* B substituting for Ta in amorphous Ta4N, arithmetic mean over sites: r2SCAN (remark: not checked against measurements; a learned potential made the glass) substitution energy (against bulk B and bulk Ta) 0.88 eV
* pristine (110) surface of rutile SnO2, ordered monolayer of the carboxylic acid C7HF5O2 (R-COOH → RCOO* + H*, R = pentafluorophenyl, H* on a surface anion): optB88-vdW on rev-vdW-DF2 geometries (remark: not checked against measurements; sensitive to the slab's thickness; a small difference, which magnifies errors) reaction energy per added molecule (on going from 1.86 to 2.33 per nm², negative if favourable) -2.6 eV, reaction energy per added molecule (on going from 2.33 to 3.11 per nm², negative if favourable) -2.9 eV
* NH3* → NH2* + H* on the Al-terminated NiAl(100) surface: harmonic transition-state theory on RPBE//rev-vdW-DF2 log10 of the forward rate constant in s⁻¹ (200 °C) 4.8, log10 of the forward rate constant in s⁻¹ (300 °C) 6.2, log10 of the forward rate constant in s⁻¹ (400 °C) 7.1, log10 of the backward rate constant in s⁻¹ (300 °C, per site at unit coverages) -1.6, log10 of the reaction probability per collision from the gas (300 °C) -1.9
* Cu_2/Si(100)-p(2×2), clean, asymmetric dimers, lowest-energy structure found, unreacted with the surface: r²SCAN+rVV10 (remark: this method missed its lab check; may include a change of the surface itself; an atom lies within the surface; includes the cost of raising sunken adatoms to the surface; the intact adatom is only metastable) binding energy per atom against isolated adatoms (positive if bound) -0.02 eV, energy to detach one atom as an isolated adatom -0.05 eV